With r2SCAN, we obtain for SnSiGe₃O₉ (C2, #5) (remark: doubtful: the cell and its end members may not have kept one structure) an energy of mixing from SnGe4O9 and SnSi4O9 in the C2 structure of 30.83 meV/atom.